At the r2SCAN level, a nitrogen–fluorine defect pair (NO–FO) in tetragonal GeO2 (charge 0, C2v symmetry, local vibrational mode: the highest of 2) (remark: its lab check passed, but had no case like this; may lie within the host's longitudinal optical band) shows a Δω_harm (¹⁴N → ¹⁵N at the defect N) of -24.7 cm^-1.
At the r2SCAN level, a titanium–carbon defect pair (TiIn–CO) in bixbyite In2O3 (charge +1, C1 symmetry, local vibrational mode: the highest of 2) (remark: its lab check passed, but had no case like this) shows a ¹²C→¹³C isotope shift of the harmonic frequency for the defect's C atom of -23.6 cm^-1.
According to r2SCAN, a hydrogen–fluorine defect pair (H_i–F_O) in wurtzite BeO (charge -2, Cs symmetry, local vibrational mode: the 2nd highest of 3) has a H→D isotope shift of the defect's harmonic vibrational frequency of -538.7 cm^-1 and a ν(H)/ν(D) (harmonic, H → D at the defect) of 1.382.
At the r2SCAN level, Al on Ge's site next to interstitial H in diamond-cubic Ge [Fd-3m] (at the measured lattice, charge 0, Cs symmetry, local vibrational mode: the 3rd highest of 5) (remark: the cell may be too small) shows a H→D isotope shift of the defect's harmonic vibrational frequency of -1.2 cm^-1 and a ν(H)/ν(D) (harmonic, H → D at the defect) of 1.003.
According to r2SCAN, Li on Zn's site next to interstitial Li in wurtzite ZnO [P63mc] (charge 0, Cs symmetry, local vibrational mode: the 7th highest of 8, in a phonon gap) (remark: its lab check passed, but had no case like this; the structure may be metastable in r2SCAN) has a ⁷Li→⁶Li isotope shift of the harmonic frequency at both defect Li atoms of 3.2 cm^-1 and a harmonic isotopic shift on replacing ¹⁶O with ¹⁸O at a site 1.81 Å from the defect's Li of -6.5 cm^-1.
At the r2SCAN level, a vacancy–carbon defect pair (VAs–CAs) in cubic AlAs (charge +2, Cs symmetry, local vibrational mode: the 7th highest of 8, in a phonon gap) (remark: its lab check passed, but had no case like this; the structure may be metastable in r2SCAN) shows a ¹²C→¹³C isotope shift of the harmonic frequency for the defect's C atom of -1.1 cm^-1.
At the r2SCAN level, a vacancy–nitrogen defect pair (VSe–NSe) in 2H-WSe2 (2H polytype, at the measured lattice, charge -1, C1 symmetry, local vibrational mode: the highest of 4) (remark: the ground state's spin is unsure) shows a Δω_harm (¹⁴N → ¹⁵N at the defect N) of -19.8 cm^-1.
According to r2SCAN, a nitrogen–aluminum defect pair (NO–AlLa) in hexagonal La2O3 (charge +4, at a 4-fold site of O, C1 symmetry, local vibrational mode: the 3rd highest of 6, mainly a stretch of O-Al) (remark: its lab check passed, but had no case like this) has a harmonic isotopic shift on replacing ¹⁶O with ¹⁸O at a site 1.75 Å from the defect's Al of -16.0 cm^-1.
According to r2SCAN, Al on Ga's site next to interstitial N in wurtzite GaN [P63mc] (charge +1, Cs symmetry, local vibrational mode: the 2nd highest of 6, mainly a stretch of N-Al) (remark: may lie within the host's longitudinal optical band) has a change in harmonic vibrational frequency upon ¹⁵N labeling of one ¹⁴N located 1.85 Å from the Al of the defect of -6.9 cm^-1.
At the r2SCAN level, a hydrogen–silicon defect pair (H_i–Si_As) in zinc-blende BAs (charge 0, Cs symmetry, local vibrational mode: the 6th highest of 9, a bend or wag of H across its bonds to B and Si, in a phonon gap) (remark: its lab check passed, but had no case like this) shows a harmonic vibrational frequency shift on substituting ³⁰Si for the defect's ²⁸Si of -0.3 cm^-1.
According to r2SCAN, a hydrogen–vacancy defect pair (H_i–V_P) in zinc-blende InP (charge 0, C2v symmetry, local vibrational mode: the 2nd highest of 3, a bend or wag of H across its bonds to In and In) (remark: the cell may be too small; may depend on the cell's size and k-points) has a H→D isotope shift of the defect's harmonic vibrational frequency of -192.9 cm^-1 and a ν(H)/ν(D) (harmonic, H → D at the defect) of 1.406.
According to r2SCAN, a carbon–carbon defect pair (CO–CAl) in α-Al2O3 (charge 0, C1 symmetry, local vibrational mode: the 2nd highest of 3) (remark: its lab check passed, but had no case like this) has a ¹²C→¹³C isotope shift of the harmonic frequency with both defect C atoms substituted of -28.2 cm^-1 and a harmonic isotopic shift on replacing ¹⁶O with ¹⁸O at a site 1.37 Å from the defect's C of -9.1 cm^-1.
According to r2SCAN, N on O's site next to Zn on Cu's site in Cu2O [Pn-3m] (charge 0, C3v symmetry, local vibrational mode: the 2nd highest of 2, 2-fold degenerate) (remark: its lab check passed, but had no case like this) has a Δω_harm (¹⁴N → ¹⁵N at the defect N) of -17.4 cm^-1.
At the r2SCAN level, a sulfur–calcium defect pair (SO–CaHf) in monoclinic HfO2 [P21/c] (charge +4, at a 3-fold site of O, C1 symmetry, local vibrational mode: the highest of 3, mainly a stretch of O-S) (remark: its lab check passed, but had no case like this; the structure may be metastable in r2SCAN) shows a vibrational isotope shift Δν in the harmonic approximation with the defect's S changed from ³²S to ³⁴S of -9.1 cm^-1 and a harmonic isotopic shift on replacing ¹⁶O with ¹⁸O at a site 1.55 Å from the defect's S of -24.4 cm^-1.
At the r2SCAN level, Mg on Si's site next to interstitial C in 4H-SiC [P63mc] (4H polytype, charge +1, Cs symmetry, local vibrational mode: the 2nd highest of 8) (remark: may lie within the host's longitudinal optical band) shows a ¹²C→¹³C isotope shift of the harmonic frequency for the defect's C atom of -4.1 cm^-1, a ²⁴Mg → ²⁶Mg isotope shift of the harmonic frequency (defect Mg atom substituted) of -3.0 cm^-1 and a ¹²C→¹³C isotope shift of the harmonic frequency for one C atom 1.89 Å from the defect's Mg of -20.2 cm^-1.
At the r2SCAN level, a vacancy–carbon defect pair (VAs–CAs) in zinc-blende GaAs [F-43m] (charge 0, C1 symmetry, local vibrational mode: the 2nd highest of 3) shows a ¹²C→¹³C isotope shift of the harmonic frequency for the defect's C atom of -20.8 cm^-1.